Calculated properties

| crystal | symmetry | functional | result |
|---|---|---|---|
| Tl₂BaGeTe₄ | P4̄2₁c, tetragonal | r2SCAN | E_form -0.72 eV/atom |
| AgSc₂O₂(PO₄) | C2/c, monoclinic | r2SCAN+rVV10 | computed min. direct gap 2.73 eV |